First-principles data

rhombohedral AlBN2 (space group R3m), under uniaxial strain of +1% in the [0001] direction, other dimensions fixed | GGA-PBEsol | strain-induced change in total energy 1.621 meV/atom | σ_uniaxial (tensile > 0) 6.586 GPa
trigonal zinc silicon nitride (ZnSiN2) (space group P3m1), [11-20]–[1-100] shear strain: +0.75% | GGA-PBE | strain-induced change in total energy 0.174 meV/atom | σ_shear 0.700 GPa